DFT results

Q: What does optB88-vdW give for 1T-PdTe2 (+1.12% shear strain between [1-100] and [0001])?
A: The density of states within about 0.2 eV of the Fermi energy is 0.535 states/eV per atom, the E_strained − E_unstrained is -0.411 meV atom⁻¹ and the shear component of the stress tensor is -0.116 GPa.

Task: estimate the r²SCAN+rVV10 result for I2NbO (C2, #5) (-2% uniaxial strain along [001]).
Answer: lowest optical-branch frequency at the BZ center (negative for an imaginary mode) 53.72 cm-1

Q: What does r²SCAN give for 8H-SZn (+2.4% biaxial strain in the (0001) plane, other dimensions held)?
A: The electron band mass is 0.19 m₀.
Experiment gives unstrained SZn (hexagonal (C6v)) an electron mass of 0.28 m_e (single crystal).

Task: estimate the GGA-PBEsol result for a sheet of TaSnS4 (on the lattice of TaSnSe4).
Answer: WF 5.6 eV

Q: What does AM05 give for ZrTiO4 (Pmma) (-4.5% biaxial strain in the (001) plane)?
A: The atomic volume is 12 Å³/atom.

Q: What does GGA-PBE give for Ge5N8Si (R-3m, #166)?
A: The enthalpy of formation is -0.1 eV/atom.

Task: estimate the GGA-PBEsol result for SiTi (Cmmm, #65) (+0.5% biaxial strain in the (010) plane).
Answer: longest Si–neighbour distance in the first coordination sphere 2.795 Å and out-of-plane strain ε_⊥ for the (010) orientation -0.668 %

Task: estimate the DFT-LDA result for CN2NbW2 (P-6m2, #187) (-1.2% uniaxial strain along [0001]).
Answer: average lateral strain 0.285 %

Task: estimate the GGA-PBE result for Cu2InO4Sc (P-3m1, #164).
Answer: lowest optical-branch frequency at the BZ center (negative for an imaginary mode) 43.74 cm-1

Task: estimate the DFT-LDA result for MgMnO2 (P3m1).
Answer: atomic volume 12 Å³/atom

Q: What does PET-OMat-S (machine-learned potential) give for NiPtSi4Zr2 (Pm, #6)?
A: The lowest optical-branch frequency at the BZ center (negative for an imaginary mode) is 88.53 cm-1.

Task: estimate the DFT-LDA result for IPSn2 (Pmc21, #26) (-2.25% biaxial strain in the (100) plane).
Answer: density of states at the Fermi level 0.231 states/eV per atom